| formula | symmetry | system | theory | remark | result |
|---|---|---|---|---|---|
| Bi2 Ti1 Zr6 | P31m | - | hybrid DFT (HSE06) | doubtful: the average over energy may be far from the value at the Fermi level itself, and can even change the other way | D(E) averaged from about 0.4 eV below to about 0.4 eV above E_F 0.582 states/eV per atom |
| F2 O6 P2 Zr1 | P-3m1 | - | SevenNet-l3i5+D3(BJ) (machine-learned potential) | - | formation energy -2.74 eV/atom |
| O9 Te4 | R-3 | W_Te (6-fold site), 1 in 8 | rev-vdW-DF2 | - | a-axis length 9.436 Å; c 14.21 Å; mean distance between the dopant and its 6 nearest neighbours 1.932 Å; change in cell volume per atom -0.522 % |
| Cu2InSi | P21/m | - | DFT (r2SCAN) | - | formation energy 0.03 eV/atom |
| LaPdTl | P31m | neutral La-on-Pd antisite (9-fold site), 27-atom cell | rev-vdW-DF2 | - | D(E) averaged from about 0.4 eV below to about 0.4 eV above E_F 0.673 states/eV per atom |
| Ag2TeI6 | P-31m | - | MGGAC | - | theoretical minimum direct band gap 1.848 eV |
| ZrTiPdIn | P4mm | (110) surface, 12.8 Å film | rev-vdW-DF2 | - | D(E) averaged from about 0.2 eV below to about 0.2 eV above E_F 0.988 states/eV per atom |
| Ac2 Mg1 O4 | I4/mmm | neutral V_Ac, 35-atom cell | DFT (LDA) | doubtful: the moment doesn't fit the electron count, so bands are partly filled on this k-mesh | net spin magnetisation per cell 2.071 Bohr magnetons; maximum site-projected spin moment 0.190 Bohr magnetons |